DFT results

| Compound | System | Theory | Remark | Result |
|---|---|---|---|---|
| H-covered Si(110) | reaction GeH2(g) + H* → GeH3* (insertion in a surface bond) at a surface Si atom, 1.25 nm² cell | rev-vdW-DF2//r2SCAN+rVV10 | not checked against measurements | activation barrier (from the adsorbed state) 0.25 eV; transition-state energy (relative to the separated reactants) -0.57 eV; reverse barrier 1.33 eV |
| clean Mo(110) | ordered monolayer of the phosphonic acid C6H6F9O3P (R-PO(OH)2 → RPO3H* + ½ H2, R = 1H,1H,2H,2H-perfluorohexyl), surface density 3.58 molecules per nm², 1 in each cell | r2SCAN+rVV10 on rev-vdW-DF2 geometries | this kind of calculation missed its lab check; such changes were mostly too negative | change in work function on coating -0.24 eV |
| Pca2₁ HfO2 with 6.25% Mg on cation sites, compensated by vacancies on 3.12% of O sites | (111) film, 0% biaxial strain, Hf30Mg2O62 SQS cell, single domain, axis 1 = long axis, axis 3 ∥ P (fluorite reference) | DFT-r2SCAN | not checked against measurements | piezoelectric constant e33 -0.87 C/m²; piezoelectric constant e31 -1.18 C/m²; piezoelectric constant e32 -1.10 C/m²; piezoelectric constant e15 -0.11 C/m²; piezoelectric constant e24 0.58 C/m² |
| Ti(N(CH3)2)2Cl2 adsorbed on Al-terminated Al3Ti(110) | - | optB88-vdW//rev-vdW-DF2 | the same calculation in rev-vdW-DF2 missed its lab check | adsorption energy (negative if bound) -2.23 eV; formation energy (against Ti(s), CH4(g), NH3(g), HCl(g) and H2(g)) -2.49 eV |